PBEsol gives the (0001) surface of NiGeO3 (R-3) (9.1 Å film) a magnetic moment of 0.40 μB per atom.

r²SCAN predicts that the (100) surface plane of intermetallic Fe5Ir (#65) (4.0 Å thick film) has a magnetic moment of 2.56 μB per atom.

PBEsol gives the (110) surface plane of calcium vanadium oxide (CaV3O8) (#12) (9.3 Å thick film) a magnetic moment of 0.08 μB per atom.

HSE06 gives the (11-20) surface of NaMgCuF6 (P312) (10.3 Å film) (remark: doubtful: the run may have ended in a false, metastable or unconverged electronic or spin state) a magnetic moment of 0.11 μB per atom.

rMS-RPBEl gives strontium iron tin oxide (Sr3Fe2SnO9) (#164) a magnetic moment of 0.53 μB per atom.

PBEsol predicts that a (110)-oriented slab of intermetallic Fe2PtAu (approximately 8 Å thick) has a magnetic moment of 1.60 μB per atom.

PBEsol gives the (11-20) surface of Li3TbBi2 (P-3m1) (9.2 Å film) a magnetic moment of 0.98 μB per atom.

r²SCAN gives NbCr2Mn3Ru6 (C2/m) a magnetic moment of 1.21 μB per atom.

LDA predicts that the (11-20) surface plane of potassium iridium fluoride (KIrF6) (#166) (3.8 Å thick film) has a magnetic moment of 0.25 μB per atom.

r²SCAN gives intermetallic V2CrPd (#40) (remark: doubtful) a magnetic moment of 0.14 μB per atom.

MVS gives ordered Mg0.5Zn1.5CuO3 (#157) a magnetic moment of 0.17 μB per atom.

PBEsol+U+SOC predicts that intermetallic NdAgSn (#186) has a magnetic moment of 1.00 μB per atom.

r²SCAN predicts that the (10-11) surface plane of intermetallic Fe7Pt6 (#166) (12.2 Å thick film) has a magnetic moment of 1.76 μB per atom.

PBEsol predicts that the (110) surface plane of gadolinium copper oxide (Gd3CuO6) (#2) (5.9 Å thick film) has a magnetic moment of 2.10 μB per atom.

r²SCAN predicts that MnIr2Al3 (P4/mmm) has a magnetic moment of 0.46 μB per atom.

PBEsol gives the (100) surface plane of Sr2MnO3F (#129) (9.5 Å thick film) (remark: not the ground state) a magnetic moment of 0.57 μB per atom.